Formula & Space group & Case & Theory & Remark & Work function [eV] \\
\hline
Ta4NbW5(110) surface & P4/mmm, No. 123 & d_slab = 9.1 Å & r2SCAN+SOC & - & 4.82 \\
WMoS2Se2 & - & selenium-site bromine (next to 2 Mo and 1 W) in a sheet, 1 in every 12 substituted & DFT-PBEsol & doubtful & 4.41 \\
VWSn & I4/mmm & (101) surface, 6.2 Å film & DFT-HSE06 & - & 3.86 \\
Heusler MnPd2In(110) surface & - & d_slab = 8.9 Å & DFT-HSE06 & - & 4.44 \\
MgSc2B6(10-10) surface & P6/mmm, No. 191 & d_slab = 14.0 Å & DFT-PBEsol & - & 3.81 \\
TaPt2Si3(010) surface & Pmc2_1, No. 26 & d_slab = 9.3 Å & r2SCAN+SOC & - & 4.17 \\
Ta2TiPt2Se10 & Cm, No. 8 & atomically thin sheet, 2 monolayers & DFT (LDA) & - & 5.37 \\
TiRh2Al3(110) surface & P4/mmm, No. 123 & d_slab = 8.3 Å & DFT (LDA) & - & 4.73 \\
Fe4Pt5Ni4(101) surface & I4/m, No. 87 & d_slab = 6.9 Å & DFT-PBEsol & - & 4.94 \\
YB2C & Pbam & (010) surface, 6.8 Å film & DFT-r2SCAN & - & 3.31 \\
Fe3Co4 & - & film, in (001) orientation,, approximately 10 Å thick, {100} in cubic notation & vdW-DF-cx+SOC & - & 4.22 \\
Sc2S3 (scandium(III) sulfide) & - & sulfur-site bismuth (3-fold site) in a sheet, 1 in every 21 substituted & DFT-PBEsol & doubtful & 5.41 \\
Heusler ScCu2Ga(110) surface & - & d_slab = 10.8 Å & DFT-r2SCAN & - & 3.95 \\
La3BiSe2(10-10) surface & P-3m1, No. 164 & d_slab = 11.4 Å & r2SCAN+D3(BJ)-ATM & - & 2.93 \\
IrIn2 & - & (110) film, about 9 Å thick, with Zn for the outermost In & DFT-PBEsol & - & 4.61 \\
CrPd2O6 & C2/m, No. 12 & atomically thin sheet, 2 monolayers & DFT-HSE06 & doubtful & 8.49 \\